Relaxed structures from a DFT study of pyridine adsorbed on hydroxylated tetragonal SrTiO3(001), SrO-ended, with 3.3 OH that bridge two Sr and 3.3 lattice OH per nm²

They can include metastable forms and reference structures, such as a clean host or a free molecule. Learned potentials proposed many of the starting structures, and made any amorphous part.

A slab (C5H21NO64Sr24Ti16), relaxed in r2SCAN+rVV10 with the first 52 atoms held:
131
Lattice="11.0046 0 0 0 11.0046 0 0 0 34" pbc="T T F"
H 7.202 3.811 5.001
H 1.052 4.454 5.002
H 1.699 9.312 5
H 6.559 9.95 5.001
O 7.132 3.881 5.954
O 1.125 4.382 5.954
O 1.627 9.383 5.953
O 6.628 9.88 5.954
H 8.071 2.937 6.75
H 2.567 8.441 6.75
H 5.689 10.823 6.749
H 0.185 5.322 6.752
O 5.189 0.32 7.47
O 8.568 2.433 7.471
O 10.689 5.822 7.472
O 3.065 7.939 7.47
Sr 2.659 0.046 7.571
O 10.838 0.168 7.592
O 2.918 2.586 7.591
Sr 0.096 2.71 7.569
Sr 5.461 2.849 7.569
Sr 2.797 5.41 7.571
Sr 8.16 5.549 7.572
O 5.336 5.67 7.591
O 8.421 8.091 7.593
Sr 5.598 8.211 7.57
Sr 10.963 8.352 7.569
Sr 8.299 10.91 7.571
O 6.912 4.096 9.231
O 1.341 4.164 9.23
O 1.41 9.598 9.231
O 6.843 9.667 9.232
Ti 10.989 0.018 9.427
O 6.875 1.38 9.446
Ti 2.769 2.735 9.428
O 9.629 4.127 9.438
Ti 5.487 5.519 9.428
O 1.373 6.882 9.445
Ti 8.273 8.237 9.431
O 4.128 9.629 9.438
Ti 5.491 0.014 9.511
O 1.373 1.379 9.488
Ti 8.268 2.739 9.513
O 4.128 4.127 9.488
Ti 10.993 5.516 9.513
O 6.875 6.882 9.488
Ti 2.765 8.243 9.513
O 9.63 9.63 9.49
O 4.135 1.363 9.721
O 9.615 1.387 9.721
O 4.112 6.889 9.72
O 9.636 6.866 9.723
Sr 2.703 0.038 11.428
Sr 0.051 2.719 11.428
Sr 5.472 2.801 11.429
O 2.593 2.916 11.423
O 8.121 2.915 11.431
O 0.132 5.343 11.431
O 5.661 5.343 11.425
Sr 2.783 5.455 11.43
Sr 8.204 5.537 11.431
Sr 5.551 8.218 11.427
Sr 10.968 8.307 11.441
O 2.609 8.421 11.431
O 8.101 8.423 11.44
O 0.152 10.84 11.437
O 5.643 10.84 11.432
Sr 8.291 10.956 11.441
O 4.133 1.363 13.141
O 9.628 1.392 13.142
O 4.118 6.892 13.141
O 9.629 6.866 13.145
O 1.384 1.381 13.349
O 4.127 4.128 13.35
Ti 10.997 5.53 13.35
Ti 5.507 0.017 13.353
Ti 10.989 0.025 13.436
O 6.875 1.383 13.375
Ti 2.774 2.736 13.42
Ti 8.266 2.731 13.351
Ti 5.48 5.517 13.421
O 1.373 6.875 13.378
O 6.87 6.877 13.357
Ti 2.754 8.246 13.352
Ti 8.267 8.235 13.44
O 9.629 9.632 13.423
O 9.627 4.128 13.466
O 4.125 9.63 13.46
O 6.915 4.091 13.624
O 1.338 4.167 13.622
O 1.407 9.591 13.642
O 6.845 9.669 13.646
Sr 2.692 0.08 15.258
O 10.897 0.208 15.273
O 2.923 2.611 15.264
Sr 0.08 2.719 15.263
Sr 5.475 2.872 15.296
Sr 2.779 5.383 15.294
Sr 8.174 5.543 15.268
O 5.327 5.642 15.265
O 8.373 8.057 15.279
Sr 5.557 8.172 15.259
O 5.228 0.365 15.385
O 8.54 2.386 15.398
O 10.717 5.868 15.399
O 3.024 7.891 15.384
Sr 10.951 8.414 15.37
Sr 8.307 10.839 15.392
H 8.074 2.918 16.114
H 0.181 5.337 16.116
H 2.589 8.457 16.099
H 5.655 10.797 16.1
O 7.166 3.907 16.924
O 1.089 4.348 16.925
O 1.758 9.457 16.934
O 6.468 9.781 16.937
H 10.933 0.277 17.67
N 9.601 9.733 17.651
H 8.308 8.155 17.765
H 7.246 3.814 17.874
H 1.007 4.444 17.875
H 1.884 9.297 17.871
H 6.359 9.948 17.875
C 8.98 8.775 18.349
C 10.429 10.558 18.3
C 9.167 8.601 19.714
C 10.651 10.477 19.669
H 0.316 0.173 20.152
H 8.654 7.802 20.235
C 10.014 9.474 20.385
H 10.175 9.372 21.452

A slab (C5H21NO64Sr24Ti16), relaxed in r2SCAN+rVV10 with the first 52 atoms held:
131
Lattice="11.0046 0 0 0 11.0046 0 0 0 34" pbc="T T F"
H 7.202 3.811 5.001
H 1.052 4.454 5.002
H 1.699 9.312 5
H 6.559 9.95 5.001
O 7.132 3.881 5.954
O 1.125 4.382 5.954
O 1.627 9.383 5.953
O 6.628 9.88 5.954
H 8.071 2.937 6.75
H 2.567 8.441 6.75
H 5.689 10.823 6.749
H 0.185 5.322 6.752
O 5.189 0.32 7.47
O 8.568 2.433 7.471
O 10.689 5.822 7.472
O 3.065 7.939 7.47
Sr 2.659 0.046 7.571
O 10.838 0.168 7.592
O 2.918 2.586 7.591
Sr 0.096 2.71 7.569
Sr 5.461 2.849 7.569
Sr 2.797 5.41 7.571
Sr 8.16 5.549 7.572
O 5.336 5.67 7.591
O 8.421 8.091 7.593
Sr 5.598 8.211 7.57
Sr 10.963 8.352 7.569
Sr 8.299 10.91 7.571
O 6.912 4.096 9.231
O 1.341 4.164 9.23
O 1.41 9.598 9.231
O 6.843 9.667 9.232
Ti 10.989 0.018 9.427
O 6.875 1.38 9.446
Ti 2.769 2.735 9.428
O 9.629 4.127 9.438
Ti 5.487 5.519 9.428
O 1.373 6.882 9.445
Ti 8.273 8.237 9.431
O 4.128 9.629 9.438
Ti 5.491 0.014 9.511
O 1.373 1.379 9.488
Ti 8.268 2.739 9.513
O 4.128 4.127 9.488
Ti 10.993 5.516 9.513
O 6.875 6.882 9.488
Ti 2.765 8.243 9.513
O 9.63 9.63 9.49
O 4.135 1.363 9.721
O 9.615 1.387 9.721
O 4.112 6.889 9.72
O 9.636 6.866 9.723
Sr 2.7 0.041 11.431
Sr 0.051 2.717 11.428
Sr 5.467 2.803 11.432
O 2.595 2.91 11.429
O 8.109 2.911 11.428
O 0.146 5.348 11.43
O 5.658 5.353 11.433
Sr 2.787 5.452 11.434
Sr 8.202 5.542 11.436
Sr 5.554 8.215 11.431
Sr 10.965 8.307 11.432
O 2.611 8.413 11.433
O 8.095 8.411 11.436
O 0.16 10.847 11.427
O 5.643 10.842 11.436
Sr 8.288 10.955 11.438
O 9.629 1.398 13.138
O 4.137 1.363 13.15
O 4.121 6.898 13.156
O 9.644 6.871 13.15
Ti 10.985 5.515 13.347
Ti 2.753 8.244 13.344
Ti 5.499 0.015 13.353
Ti 10.976 0.02 13.428
O 1.381 1.375 13.368
O 6.878 1.378 13.39
Ti 2.764 2.736 13.432
Ti 8.26 2.733 13.351
O 4.123 4.13 13.361
O 9.626 4.135 13.432
Ti 5.482 5.516 13.433
O 1.38 6.874 13.407
O 6.883 6.875 13.387
Ti 8.265 8.249 13.446
O 9.629 9.633 13.371
O 4.125 9.633 13.463
O 6.91 4.094 13.626
O 1.336 4.157 13.63
O 1.411 9.592 13.62
O 6.842 9.66 13.641
Sr 2.68 0.059 15.263
O 10.865 0.154 15.263
O 2.92 2.598 15.273
Sr 0.08 2.697 15.289
Sr 5.463 2.87 15.298
Sr 2.776 5.394 15.297
O 5.323 5.644 15.275
Sr 8.168 5.556 15.284
O 8.44 8.098 15.281
Sr 5.555 8.183 15.273
Sr 10.975 8.353 15.288
O 5.221 0.36 15.404
O 8.548 2.432 15.371
O 10.705 5.828 15.398
O 3.016 7.924 15.408
Sr 8.286 10.875 15.399
H 8.068 2.94 16.099
H 0.182 5.31 16.117
H 2.542 8.468 16.106
H 5.638 10.822 16.14
O 7.147 3.889 16.925
O 1.106 4.35 16.928
O 1.619 9.46 16.947
O 6.479 9.775 16.922
H 0.106 0.093 17.616
N 9.126 0.542 17.945
H 7.306 3.806 17.866
H 0.992 4.419 17.877
H 1.812 9.259 17.865
H 6.637 9.742 17.866
C 10.427 0.666 18.241
H 7.199 1.088 18.416
C 8.245 1.215 18.687
C 10.884 1.479 19.271
H 0.943 1.555 19.464
C 8.611 2.045 19.739
C 9.961 2.186 20.031
H 7.854 2.571 20.308
H 10.286 2.832 20.838

A slab (C5H21NO64Sr24Ti16), relaxed in r2SCAN+rVV10 with the first 52 atoms held:
131
Lattice="11.0046 0 0 0 11.0046 0 0 0 34" pbc="T T F"
H 7.202 3.811 5.001
H 1.052 4.454 5.002
H 1.699 9.312 5
H 6.559 9.95 5.001
O 7.132 3.881 5.954
O 1.125 4.382 5.954
O 1.627 9.383 5.953
O 6.628 9.88 5.954
H 8.071 2.937 6.75
H 2.567 8.441 6.75
H 5.689 10.823 6.749
H 0.185 5.322 6.752
O 5.189 0.32 7.47
O 8.568 2.433 7.471
O 10.689 5.822 7.472
O 3.065 7.939 7.47
Sr 2.659 0.046 7.571
O 10.838 0.168 7.592
O 2.918 2.586 7.591
Sr 0.096 2.71 7.569
Sr 5.461 2.849 7.569
Sr 2.797 5.41 7.571
Sr 8.16 5.549 7.572
O 5.336 5.67 7.591
O 8.421 8.091 7.593
Sr 5.598 8.211 7.57
Sr 10.963 8.352 7.569
Sr 8.299 10.91 7.571
O 6.912 4.096 9.231
O 1.341 4.164 9.23
O 1.41 9.598 9.231
O 6.843 9.667 9.232
Ti 10.989 0.018 9.427
O 6.875 1.38 9.446
Ti 2.769 2.735 9.428
O 9.629 4.127 9.438
Ti 5.487 5.519 9.428
O 1.373 6.882 9.445
Ti 8.273 8.237 9.431
O 4.128 9.629 9.438
Ti 5.491 0.014 9.511
O 1.373 1.379 9.488
Ti 8.268 2.739 9.513
O 4.128 4.127 9.488
Ti 10.993 5.516 9.513
O 6.875 6.882 9.488
Ti 2.765 8.243 9.513
O 9.63 9.63 9.49
O 4.135 1.363 9.721
O 9.615 1.387 9.721
O 4.112 6.889 9.72
O 9.636 6.866 9.723
Sr 2.699 0.038 11.432
Sr 0.049 2.716 11.434
Sr 5.467 2.805 11.431
O 2.594 2.91 11.432
O 8.102 2.905 11.432
O 5.659 5.348 11.433
O 0.148 5.352 11.428
Sr 2.786 5.455 11.435
Sr 8.205 5.538 11.434
Sr 5.555 8.214 11.429
Sr 10.971 8.303 11.433
O 2.604 8.411 11.432
O 8.092 8.415 11.429
O 0.157 10.849 11.434
O 5.65 10.854 11.431
Sr 8.293 10.953 11.431
O 4.138 1.369 13.149
O 9.616 1.386 13.148
O 4.122 6.897 13.149
O 9.639 6.873 13.139
Ti 5.493 0.008 13.34
Ti 10.989 0.011 13.438
O 1.373 1.376 13.376
O 6.878 1.378 13.427
Ti 2.764 2.741 13.429
Ti 8.27 2.741 13.35
O 4.125 4.134 13.374
O 9.627 4.13 13.418
Ti 5.493 5.519 13.438
Ti 10.99 5.515 13.358
O 1.379 6.879 13.41
O 6.881 6.878 13.371
Ti 2.759 8.236 13.351
Ti 8.278 8.23 13.431
O 4.123 9.635 13.434
O 9.627 9.63 13.37
O 6.913 4.095 13.636
O 1.339 4.163 13.629
O 1.407 9.593 13.637
O 6.84 9.666 13.624
Sr 2.674 0.061 15.273
O 10.828 0.151 15.278
O 2.913 2.593 15.268
Sr 0.105 2.7 15.308
Sr 5.443 2.832 15.274
Sr 2.8 5.396 15.309
Sr 8.159 5.536 15.325
O 5.351 5.677 15.278
O 8.403 8.106 15.271
Sr 5.586 8.211 15.273
Sr 10.972 8.353 15.328
Sr 8.294 10.919 15.275
O 5.201 0.308 15.396
O 8.582 2.447 15.395
O 10.691 5.823 15.376
O 3.053 7.923 15.396
H 8.048 2.916 16.111
H 0.21 5.293 16.077
H 2.587 8.46 16.112
H 5.71 10.798 16.093
O 7.069 3.808 16.922
O 1.119 4.378 16.884
O 1.698 9.444 16.921
O 6.64 9.861 16.958
H 0.902 4.609 17.794
H 7.133 3.659 17.866
H 8 8.472 17.913
H 1.838 9.388 17.867
H 6.394 10.108 17.852
H 7.383 6.062 18.313
C 8.738 7.75 18.254
H 10.39 9.15 18.312
C 8.399 6.417 18.456
C 10.063 8.124 18.454
C 9.394 5.522 18.832
C 10.983 7.153 18.832
H 9.163 4.471 18.979
N 10.668 5.87 19.023
H 1.023 7.412 18.98

A slab (C5H21NO64Sr24Ti16), relaxed in r2SCAN+rVV10 with the first 52 atoms held:
131
Lattice="11.0046 0 0 0 11.0046 0 0 0 34" pbc="T T F"
H 7.202 3.811 5.001
H 1.052 4.454 5.002
H 1.699 9.312 5
H 6.559 9.95 5.001
O 7.132 3.881 5.954
O 1.125 4.382 5.954
O 1.627 9.383 5.953
O 6.628 9.88 5.954
H 8.071 2.937 6.75
H 2.567 8.441 6.75
H 5.689 10.823 6.749
H 0.185 5.322 6.752
O 5.189 0.32 7.47
O 8.568 2.433 7.471
O 10.689 5.822 7.472
O 3.065 7.939 7.47
Sr 2.659 0.046 7.571
O 10.838 0.168 7.592
O 2.918 2.586 7.591
Sr 0.096 2.71 7.569
Sr 5.461 2.849 7.569
Sr 2.797 5.41 7.571
Sr 8.16 5.549 7.572
O 5.336 5.67 7.591
O 8.421 8.091 7.593
Sr 5.598 8.211 7.57
Sr 10.963 8.352 7.569
Sr 8.299 10.91 7.571
O 6.912 4.096 9.231
O 1.341 4.164 9.23
O 1.41 9.598 9.231
O 6.843 9.667 9.232
Ti 10.989 0.018 9.427
O 6.875 1.38 9.446
Ti 2.769 2.735 9.428
O 9.629 4.127 9.438
Ti 5.487 5.519 9.428
O 1.373 6.882 9.445
Ti 8.273 8.237 9.431
O 4.128 9.629 9.438
Ti 5.491 0.014 9.511
O 1.373 1.379 9.488
Ti 8.268 2.739 9.513
O 4.128 4.127 9.488
Ti 10.993 5.516 9.513
O 6.875 6.882 9.488
Ti 2.765 8.243 9.513
O 9.63 9.63 9.49
O 4.135 1.363 9.721
O 9.615 1.387 9.721
O 4.112 6.889 9.72
O 9.636 6.866 9.723
Sr 2.7 0.037 11.438
Sr 0.052 2.711 11.432
Sr 5.468 2.802 11.428
O 2.591 2.913 11.426
O 8.102 2.904 11.431
O 5.659 5.349 11.429
O 0.153 5.36 11.432
Sr 2.79 5.452 11.431
Sr 8.201 5.539 11.435
Sr 5.553 8.218 11.432
Sr 10.967 8.307 11.432
O 2.591 8.402 11.436
O 8.101 8.412 11.433
O 0.155 10.85 11.436
O 5.657 10.858 11.428
Sr 8.291 10.954 11.436
O 4.147 1.378 13.137
O 9.62 1.392 13.15
O 4.112 6.891 13.15
O 9.646 6.874 13.155
Ti 8.262 2.731 13.347
Ti 10.992 5.505 13.344
Ti 5.481 0.007 13.35
Ti 11 0.013 13.445
O 1.378 1.379 13.371
O 6.884 1.376 13.428
Ti 2.771 2.725 13.428
O 4.126 4.134 13.366
O 9.626 4.133 13.413
Ti 5.486 5.516 13.432
O 6.878 6.878 13.363
Ti 8.266 8.236 13.433
Ti 2.764 8.251 13.355
O 4.13 9.63 13.397
O 9.626 9.635 13.386
O 1.377 6.88 13.456
O 6.908 4.091 13.63
O 1.339 4.165 13.619
O 1.407 9.597 13.641
O 6.845 9.665 13.627
O 10.848 0.188 15.28
O 2.904 2.615 15.262
Sr 0.097 2.723 15.286
Sr 5.449 2.836 15.291
Sr 2.806 5.432 15.262
Sr 8.147 5.532 15.295
O 5.345 5.67 15.273
O 8.397 8.077 15.274
Sr 5.618 8.215 15.296
Sr 10.935 8.311 15.274
Sr 8.306 10.92 15.284
Sr 2.619 0.038 15.401
O 5.183 0.302 15.373
O 8.575 2.451 15.398
O 10.679 5.774 15.407
O 3.106 7.97 15.404
H 8.061 2.937 16.117
H 0.214 5.296 16.105
H 2.567 8.391 16.141
H 5.69 10.822 16.098
O 7.107 3.866 16.928
O 1.202 4.369 16.946
O 1.524 9.237 16.922
O 6.641 9.895 16.92
H 2.848 2.878 17.613
H 7.179 3.745 17.876
H 1.002 4.561 17.865
H 1.491 9.399 17.866
H 6.561 10.052 17.861
N 3.289 0.892 17.954
C 3.449 2.198 18.215
H 3.837 9.973 18.432
C 3.994 0.017 18.674
C 4.335 2.664 19.179
H 4.442 3.73 19.34
C 4.893 0.393 19.663
C 5.076 1.746 19.912
H 5.442 10.644 20.215
H 5.78 2.078 20.666
